First-principles data

Q: What does DFT-HSE06 give for CsO2Sb (C2/c, No. 15)?
A: The computed E_gap is 3.42 eV.

Q: What does DFT-HSE06 give for Ba3Ti3O6(BO3)2 (P31m)?
A: The computed E_gap is 4.15 eV.

Task: estimate the r2SCAN+rVV10 result for titanium trichloride (P-31c, No. 163).
Answer: computed E_gap 0.51 eV

Q: What does DFT-HSE06 give for thorium brannerite (ThTi2O6)?
A: The computed E_gap is 4.72 eV.

Task: estimate the DFT-HSE06 result for strontium selenite (Pnma, No. 62).
Answer: computed E_gap 5.32 eV

Q: What does r2SCAN+rVV10 give for cadmium diarsenide (Pna2_1, No. 33)?
A: The computed E_gap is 1.24 eV.
Experimentally, CdAs2 (tetragonal, I4122) has a band gap of 1.0 eV.

Task: estimate the DFT-HSE06 result for cesium molybdate (Fd-3m, No. 227).
Answer: computed E_gap 5.06 eV

Q: What does GW (G0W0@r2SCAN) give for Lu2NbO5(OH) (Pc) (start: r²SCAN)?
A: The computed E_gap is 5.93 eV.